Calculations on an N atom (in C4H12N, which has no bond to the surface; bonded to 2 H and 2 C; donating 2 H bonds to O) of reacted HNEt2 (turned into C4H12N (with H from the slab, with no bond to the surface)) on α-cristobalite SiO2(101) with 4.9 single silanols per nm² (coverage 0.61 per nm²) with PBEsol ΔSCF on r2SCAN+rVV10 geometries (remark: its lab check passed, but had no case like this; other products may be lower) yield a BE(N 1s) relative to E_vac of the surface prior to adsorption (single-line experimental calibration) of 406.73 eV.
With r2SCAN ΔSCF on r2SCAN+rVV10 geometries, we obtain for a surface N atom (bonded to H and Si, and to Hf of the adsorbate; accepting an H bond from N; 0.1 Å above the adsorbate-free surface's top heavy atom) beside the adsorbed product of the step N-Hf(NMe2)3* + N2H4 → N-Hf(NMe2)2(NHNH2)* + HNMe2 (earlier: Hf(NMe2)4 binds at N-H and loses NMe2 as HNMe2) on β-Si₃N₄(0001) slab terminated by 6.0 NH₂ and 6.0 NH per square nanometer of surface (θ = 0.67 nm⁻²) (remark: its lab check passed, but had no case like this; the product may have lower forms) a BE(N 1s) relative to E_vac of the surface prior to adsorption (single-line experimental calibration) of 400.30 eV, a N 1s relative binding energy (substrate line set to zero) of -0.12 eV, an initial-state contribution to the substrate-referenced nitrogen 1s binding-energy shift of -0.21 eV and a core-hole screening contribution to the N 1s BE shift relative to the substrate signal of 0.09 eV.